DFT results

When a neutral Ti vacancy (site 1 of 2) in Ti4ZnSiC2 (space group P-6m2) (32-atom cell, from the pure elements) is calculated with PBE, the formation enthalpy is 5.18 eV. We ran PBEsol on a neutral F interstitial in Ba2HfZrO6 (space group P4/mmm) (30-atom cell, from the pure elements) and found that its formation enthalpy is -0.19 eV. We ran PET-OMat-S (machine-learned potential) on a neutral S vacancy ($\mathrm{V_{S}}$) in ReSTe (space group I$\bar{4}$m2, #119) (24-atom supercell, elemental reference states) and found that its formation enthalpy is 3.20 eV. We ran PBE on neutral antisite Ge on the Sn sublattice ($\mathrm{Ge_{Sn}}$) (next to 3 Si and 1 Sn) in Sn$_{3}$GeSi$_{2}$ (space group P3m1, #156) (24-atom supercell, elemental reference states) and found that its formation enthalpy is 0.07 eV. We ran r²SCAN on the neutral C self-interstitial ($\mathrm{C_{i}}$) in C$_{5}$Si (space group P3m1, #156) (biaxial ε$_{∥}$ = +0.75% in (0001) ({111} in cubic indices), 54 atoms/cell, Si-rich chemical potentials) (remark: doubtful: it includes the strain energy of another functional's geometry) and found that its formation enthalpy is 5.10 eV. We ran PBE on the neutral H interstitial ($\mathrm{H_{i}}$) in AlB2-type TaB$_{2}$ (space group P6/mmm, #191) (Ta-rich environment, 24 atoms per supercell) (remark: doubtful: it includes the strain energy of another functional's geometry) and found that its formation enthalpy is 2.54 eV. We ran PBEsol on neutral antisite C on the Si sublattice ($\mathrm{C_{Si}}$) (site 2 of 2) in SnSi$_{5}$C$_{6}$ (space group P31m, #157) (36-atom supercell, elemental reference states) and found that its formation enthalpy is 3.20 eV. When a neutral W vacancy ($\mathrm{V_{W}}$) (next to 2 Ge and 8 Si) in W$_{3}$Ge$_{2}$Si$_{4}$ (space group Fmm2, #42) (27-atom supercell, elemental reference states) is calculated with r²SCAN (remark: doubtful: it includes the strain energy of another functional's geometry), the formation enthalpy is 3.08 eV.